DFT results

The reaction P-O + NH3 → P-NH2 + H-O of one molecule with one P-O bond in borophosphosilicate glass (Si28B6P4O75, B:P:Si = 3:2:14) (at one 1.56 Å bond selected for a low transition-state energy, attacked P coordinated by 4 O, leaving O by 1 B and 1 P, P–O–B angle 110°) was studied in transition-state theory on r2SCAN+rVV10 (remark: not checked against measurements; the glass is a bond-switching model; other bonds change too; the highest of 2 saddles; includes a lasting rearrangement of the glass; no tunnelling or back reaction), where its lg r at 400 °C (reaction frequency r per bond in s⁻¹, gas uptake equilibrated at 1 bar) equals -1.9 and its lg r at 900 °C (reaction frequency r per bond in s⁻¹, gas uptake equilibrated at 1 bar) equals 1.4. Within transition-state theory on r2SCAN+rVV10, the reaction Ti-O + NH3 → Ti-NH2 + H-O of one molecule with one Ti-O bond in glassy TiO2 (breaking one 1.92 Å bond, chosen for its low saddle-point energy, between an attacked Ti with 5 O ligands and a leaving O linking 3 Ti at 105° and 114° to the bond) (remark: not checked against measurements; a learned potential made the glass; other bonds change too; may be several orders of magnitude too high; the search is unsure in glasses with a metal; the attacked bond doesn't fully break; no tunnelling or back reaction) is found to have a lg r at 25 °C (reaction frequency r per bond in s⁻¹, gas uptake equilibrated at 1 bar) of -5.5.